Computed values

Ni15RhAl4 (P4/mmm, no. 123)
functional: r2SCAN + SOC
orbital moment per Rh atom (M ∥ c): 0.061 μ_B
Rh orbital moment for magnetization along the a axis: 0.077 μ_B

MnRuZn2 (I4/mmm)
functional: r2SCAN + SOC
orbital moment per Mn atom (M ∥ c): 0.020 μ_B
orbital moment per Ru atom (M ∥ c): 0.034 μ_B
orbital moment per Zn atom (M ∥ c): -0.001 μ_B
Mn orbital moment for magnetization along the a axis: 0.011 μ_B
Ru orbital moment for magnetization along the a axis: 0.039 μ_B
Zn orbital moment for magnetization along the a axis: -0.002 μ_B

double perovskite Ba2GdNbO6 (I4/m, no. 87)
functional: r2SCAN + SOC
orbital moment per Gd atom (M ∥ c): 0.017 μ_B
μ_orb of Gd (spins ∥ [110]): 0.017 μ_B

AgBiMnCl6 (P-31c)
functional: r2SCAN + SOC
orbital moment per Mn atom (M ∥ c): 0.005 μ_B
μ_orb of Mn (spins ∥ [1 −1 0]): 0.005 μ_B

FeCoRhPt (I-4m2, no. 119)
functional: r2SCAN + SOC
Rh orbital moment for magnetization along the a axis: 0.046 μ_B
Pt orbital moment for magnetization along the a axis: 0.105 μ_B

BiMnS2Cl (Pnma)
functional: r2SCAN + SOC
Mn orbital moment for magnetization along [1 0.21 0]: 0.006 μ_B
Mn orbital moment for magnetization along [−0.04 1 0]: 0.005 μ_B

Ti3CoAl3Ge2 (P-62m, no. 189)
functional: r2SCAN + SOC
orbital moment per Co atom (M ∥ c): 0.026 μ_B

Fe2Pd6Ga (C2/m, no. 12)
functional: r2SCAN + SOC
m_orb(Fe) for M ∥ b: 0.052 μ_B
Fe orbital moment for magnetization along [−0.53 0 1]: 0.055 μ_B

Ti2MnFe (P4/mmm, no. 123)
functional: r2SCAN + SOC
orbital moment per Ti atom (M ∥ c): -0.012 μ_B
orbital moment per Mn atom (M ∥ c): 0.020 μ_B
orbital moment per Fe atom (M ∥ c): 0.026 μ_B
Mn orbital moment for magnetization along the a axis: 0.019 μ_B
Fe orbital moment for magnetization along the a axis: 0.024 μ_B

V2Ni4Pt3 (P-1, no. 2)
functional: r2SCAN + SOC
V orbital moment for magnetization along [−0.76 1 −0.40]: 0.000 μ_B
V orbital moment for magnetization along [0.70 1 0.20]: -0.005 μ_B

Nb3Mn3Ge2Si (P-62m)
functional: r2SCAN + SOC
orbital moment per Nb atom (M ∥ c): -0.004 μ_B
orbital moment per Mn atom (M ∥ c): 0.024 μ_B
orbital moment per Si atom (M ∥ c): -0.001 μ_B
m_orb(Mn) for M ∥ b: 0.021 μ_B
m_orb(Si) for M ∥ b: -0.003 μ_B

Ba2CrSnO6 (I4/mmm, no. 139)
functional: r2SCAN + SOC
Cr orbital moment for magnetization along [0 0.02 1]: -0.004 μ_B
Cr orbital moment for magnetization along [0.01 1 −0.01]: -0.037 μ_B

Ba2LaRuO6 (C2/m, no. 12)
functional: r2SCAN + SOC
Ru orbital moment for magnetization along [0.79 0.09 1]: -0.017 μ_B
Ru orbital moment for magnetization along [−0.05 1 −0.07]: -0.018 μ_B

FeNi5 (Amm2)
functional: r2SCAN + SOC
m_orb(Fe) for M ∥ b: 0.049 μ_B
Fe orbital moment for magnetization along the a axis: 0.052 μ_B

FePd2Au (P4/mmm, no. 123)
functional: r2SCAN + SOC
m_orb(Fe) for M ∥ b: 0.053 μ_B
m_orb(Pd) for M ∥ b: 0.028 μ_B
Fe orbital moment for magnetization along the a axis: 0.044 μ_B

Mg3MnO4 (I4/mmm, no. 139)
functional: r2SCAN + SOC
orbital moment per Mn atom (M ∥ c): 0.003 μ_B
μ_orb of Mn (spins ∥ [110]): 0.003 μ_B